DFT results

alpha-Al<sub>2</sub>O<sub>3</sub> [R-3c, #167], Ca-on-Al substitution neighboring a Ca-on-Al substitution (Ca<sub>Al</sub>–Ca<sub>Al</sub>), charge -1, spin 1/2, about C1 symmetry, nucleus: Ca with 6 O at 2.05 to 2.40 Å, part of the defect, 2.22 Å from the atom with the most spin | DD-PBE0 on HSE06 geometries (remark: the isotropic part lacks core polarization) | isotropic ⁴³Ca hyperfine coupling a 5.71 MHz | anisotropic ⁴³Ca hyperfine constant b (A∥ = a + 2b) -0.33 MHz